Q: What does PBE+D3(BJ) give for Mg1 O6 Si1 Sn1 Zn1 (R3) (remark: doubtful: it includes the strain energy of another functional's geometry)?
A: The energy relative to the composition-weighted average of MgZnSn2O6 and MgZnSi2O6 in their R3 forms is 32.89 meV per atom.